DFT results

crystal & space group & system & method & minimum principal value of the onsite force-constant tensor Φ_ii of the iron atom [eV/Å²] & middle eigenvalue of the on-site force-constant matrix of Fe [eV/Å²] & Fe self-force constant along the stiffest principal axis [eV/Å²] \\
\hline
4H-SiC & P63mc & Fe on Si's site, 4H polytype, hexagonal (h) Si site, charge -1, 5 unpaired electrons & DFT-r2SCAN & 17.2 & 17.8 & 17.8 \\